compound; space group; system; functional; remark; smallest-magnitude principal value of A(¹⁸³W) [MHz]; ¹⁸³W A-tensor principal component with the second-largest absolute value [MHz]; tungsten-183 hyperfine interaction tensor eigenvalue of greatest magnitude [MHz]
InGaZnO4; P2/m; W-on-In substitution adjacent to a Li-on-Zn substitution, Ga and Zn ordered in rows, charge +1, spin 1/2, on the In site with 6 O at a mean 2.19 Å, about C1 symmetry, nucleus: W with 6 O at 1.85 to 2.08 Å, part of the defect and with the most spin; HSE06 hybrid DFT; "transition-metal guests' couplings missed their lab check; sensitive to the k-mesh; much of the isotropic part may be the PAW potential's error; the PAW potential made test molecules' isotropic parts too large; the orbital term is left out, and may be large; the isotropic part lacks core polarization; in a test radical the isotropic part was over 25% off the all-electron value"; -51.5; -61.1; -157